mBEEF gives SrRuPb<sub>2</sub>O<sub>6</sub> (P2<sub>1</sub>/c, monoclinic) a net magnetization of 0.20 μB/atom.

DFT-PBEsol predicts that AgCuIn<sub>2</sub>Te<sub>4</sub> (I-42m, tetragonal) (remark: without LO-TO splitting) has an ω<sub>max</sub>(Γ) of 176 cm⁻¹.

DFT-PBEsol predicts that a (10-10)-oriented surface of Au<sub>3</sub>CuIn<sub>2</sub>Sn<sub>6</sub> (P-3m1, trigonal) (7.6 Å film) has an electronic DOS in a window of about ±0.2 eV centered on the Fermi energy of 0.366 states/eV per atom.

DFT-r2SCAN gives LaCuAuGe2 (I-4m2) an a-axis lattice constant of 4.317 Å, a lattice constant c of 10.48 Å, a ρ of 9.260 g/cc, an average nearest-neighbor distance ⟨d<sub>NN</sub>⟩ of 2.681 Å and a shortest interatomic distance d<sub>min</sub> of 2.496 Å.